DFT results

Q: What does HSEsol give for Sc3AgIn2 (P-3m1)?
A: The theoretical E_g is 0.00 eV.

Task: estimate the MVS result for the (11-20) facet of PtY₂Te (R3m, No. 160) (d_slab = 8.3 Å).
Answer: theoretical E_g 0.00 eV

Q: What does PBEsol give for the (11-20) facet of TiZr₂HfN₄ (P-6m2, No. 187) (d_slab = 4.6 Å)?
A: The theoretical E_g is 0.00 eV.

Q: What does HSEsol give for the (001) facet of SnPb₂S₃ (Pmmn, No. 59) (d_slab = 11.8 Å)?
A: The theoretical E_g is 1.39 eV.

Q: What does TPSS give for BiPtAs (P2₁3, No. 198)?
A: The theoretical E_g is 0.00 eV.

Task: estimate the HSE06 result for the (11-20) facet of InBaTeO₆ (P312, No. 149) (d_slab = 5.5 Å).
Answer: theoretical E_g 0.00 eV

Task: estimate the HSE06 result for AlScO₃ (P2₁/m, No. 11).
Answer: theoretical E_g 6.80 eV

Task: estimate the r2SCAN+rVV10 result for the (10-10) facet of Ga₃Ni₂RhZr₃ (P-62m, No. 189) (d_slab = 17.9 Å).
Answer: theoretical E_g 0.00 eV

Task: estimate the r2SCAN+D3(BJ) result for GaInAl₂Cu₄O₈ (C2/m, No. 12).
Answer: theoretical E_g 1.56 eV

Task: estimate the N12 result for the (100) facet of In₃Rh₂La₂ (C2/m, No. 12) (d_slab = 4.7 Å).
Answer: theoretical E_g 0.00 eV

Q: What does HSE06 give for ZrZn2Al5 (P-1)?
A: The theoretical E_g is 0.00 eV.

Task: estimate the HSE06 result for NiFeCaSi₂ (I-4m2, No. 119).
Answer: theoretical E_g 0.00 eV

Q: What does HISS give for the (110) facet of GaNbHf₂ (P4/mmm, No. 123) (d_slab = 4.9 Å)?
A: The theoretical E_g is 0.00 eV.

Task: estimate the r²SCAN result for the (100) facet of Sc₂S₂Se (Immm, No. 71) (d_slab = 7.4 Å).
Answer: theoretical E_g 1.49 eV

Task: estimate the HSE06 result for FeNbScGe₂ (C2/m, No. 12).
Answer: theoretical E_g 0.00 eV

Q: What does HSE12s give for SnZr₄Se₁₀ (C2/m, No. 12)?
A: The theoretical E_g is 0.89 eV.